DFT results

Within rev-vdW-DF2, an ordered monolayer of the phosphonic acid C12H27O3P (R-PO(OH)2 → RPO3H* + ½ H2, R = dodecyl) on bare Ru(0001) surface (coverage 4.54 molecules nm⁻², 2 per surface cell) (remark: this kind of calculation missed its lab check; such tilts were far too large) is found to have a tail tilt ⟨θ⟩ from the surface normal of 41 degrees.

Within DD-r2SCAN, the N_O defect in anatase TiO2 in I41/amd (total magnetic moment 2 μB for q = +3 and 1 μB for q = +2, metastable configuration at q = +3) (remark: one charge is never the lowest (negative U); such values missed their lab check) is found to have an E_rel (q = +3, from the q = +2 geometry) of 1.53 eV and an E_rel (q = +2, from the q = +3 geometry) of 1.65 eV.

Within r2SCAN+rVV10//rev-vdW-DF2, the reaction Ir(C2H4)2(acac)* → Ir(C2H4)(acac)* + C2H4* on Ir(111) precovered with 5.6 NH per nm² (1.61 nm² cell, acac: acetylacetonate) (remark: the same calculation in rev-vdW-DF2 missed its lab check on clean surfaces' barriers; the layer has a lower arrangement that the search missed; the layer rearranges into a higher form than its reference, and a lower one may exist; the search may have missed a lower arrangement of the layer; the clean surface's value is doubtful; it binds differently on the clean surface) is found to have a change in apparent activation energy relative to the clean surface, both measured from the gas phase of 1.80 eV.

Within HSE06 ΔSCF on r2SCAN+rVV10 geometries, a C atom (in C5H5; bonded to H and 2 C; one of 4 alike) of reacted MgCp2 (split into C5H5Mg (on N and Si) and C5H5 (on Si)) on beta-Si3N4 (0001) (clean surface) (at a coverage of 0.67/nm²) (remark: its lab check passed, but had no case like this; the surface is metastable, as it has a lower form; other products may be lower) is found to have a C 1s BE (vs. E_vac of the adsorbate-free surface, one-point calibration to experiment) of 289.64 eV.

Within r²SCAN, Ga solute at the Σ3 (112)[1-10] STGB in fcc Al (1 solute atom per 0.78 nm²) (remark: not checked against measurements) is found to have a ΔE_seg,FS from substitutional bulk Al, minimum-energy site on either fracture surface, negative if bound of -0.45 eV.

Within HSE, interstitial H in amorphous In2O3 (in cells of 150 atoms) (150-atom sample no. 6, Fermi level at the conduction band minimum, against ½H2) (remark: a learned potential made the glass; not checked against measurements; the trap may ionise in a larger cell) is found to have a formation energy of a hydroxyl with two nearby trapped electrons at the most stable site in charge state -1 of 0.13 eV.

the elementary step HCOOH* + F* ⟶ HCOO* + HF* on F-precovered Rh(111) at 9.9 F per nm² (surface cell area 1.01 nm²) was studied in harmonic transition-state theory on rev-vdW-DF2 (remark: this method missed its lab check on clean surfaces' barriers; an adsorbed state may be short-lived; only an estimate, as no saddle converged), where its log10(k_rev/s⁻¹) at 300 °C, per site at unit coverages equals 2.0.

Within DD-PBE0 on HSE06 geometries, a nearest-neighbor Lu_Hf–Ti_Hf pair in m-HfO2 (charge 0, spin 1/2, about C1 symmetry, nucleus: Hf with 7 O at 2.04 to 2.23 Å, 2.23 Å from the atom with the most spin) (remark: hardly checked against measurements for such a metal; the isotropic part lacks core polarization) is found to have an isotropic component of the ¹⁷⁷Hf hyperfine tensor of -13.9 MHz and a dipolar ¹⁷⁷Hf hyperfine coupling constant T (A∥ = a_iso + 2T) of -0.66 MHz.

An O atom (bonded to 1 In, 1 Ga and 1 Zn; 3.97 Å from the defect) at an O vacancy (charge 0; the missing O was bonded to 1 In and 2 Ga; nearest metals In at 1.3 Å, Ga at 1.8 Å, Ga at 2.4 Å, In at 3.3 Å and Zn at 3.5 Å) in amorphous In-Ga-Zn-O (In:Ga:Zn = 2:3:1) was studied in r²SCAN (remark: not checked against measurements; a learned potential made the glass; with the core hole its sign may differ), where its initial-state chemical shift of the O 1s binding energy from its mean in the defect-free film equals -0.03 eV and its initial-state ΔBE(O 1s) vs. the same atom without the defect equals -0.03 eV.

an N vacancy with added O near the interface of HfO2 on GaN(0001) (1.5 Å into the GaN from interface 1, the Ga face, (0001), of GaN against HfO2) was studied in HISS (remark: one site in one model; the defect moves or rebonds away from this site; includes a wider rearrangement of the stack; its depth differs with its charge; not checked against measurements), where its E_bind(O) (isolated-atom reference, exothermic positive, EF = E_CBM of GaN) equals 7.04 eV.

Within PBEsol ΔSCF on r2SCAN+rVV10 geometries, an S atom (in HMnS; bonded to H and Mn; accepting an H bond from O) of the adsorbed product of the step O-Mn(EtCp)* + H2S → O-Mn(SH)* + EtCpH (earlier: Mn(EtCp)2 binds at O-H and loses EtCp as EtCpH) on α-cristobalite SiO2(101) surface with 4.9 single silanol groups per nm² (at a coverage of 0.61/nm²) (remark: not checked against measurements; the product may have lower forms) is found to have a shift in S 2p3/2 core ionisation energy relative to sulfur attached to 2 H in H2S gas of -2.75 eV.

Within RPBE//rev-vdW-DF2, MoOCl3* → MoOCl2* + Cl* on Mo(110) already carrying 14.3 × 10¹⁴ Al adatoms/cm² (surface cell area 1.12 nm²) (remark: it may split as it lands) is found to have an intrinsic activation energy of the surface step, from the adsorbed reactant of 0.14 eV.